Calculated properties

Within r²SCAN with HSE06 band edges, Bi vacancy in BiSc(BO3)2 in R-3 is found to have an unpaired electron count at charge +1 of 0.00, an unpaired electron count at charge -2 of 1 and an unpaired electron count at charge -3 of 0.00.